DD-r2SCAN gives P on O's site in InGaZnO4 in P2/m (with its cations ordered, on the O site with 3 In + 1 Zn neighbours at a mean 2.12 Å, net spin 1 μB at charge +6 and 0 μB at charge +5) (remark: it has rearranged away from the named sites; one charge is never the lowest (negative U); an unsure charge correction; such values missed their lab check) a vertical emission energy if radiative (electron capture at charge +6) of 2.06 eV and a vertical photoionization energy (hole release from charge +6) of 2.02 eV.

HISS predicts that a technetium-for-gallium substitution in monoclinic Ga2O3 (on the Ga site with 6 O neighbours at a mean 2.00 Å, net spin 3 μB at charge +1 and 2 μB at charge 0) (remark: the host also self-traps holes; such values missed their lab check) has a vertical emission energy if radiative (hole capture at charge 0) of 3.10 eV and a vertical photoionization energy (hole release from charge +1) of 4.96 eV.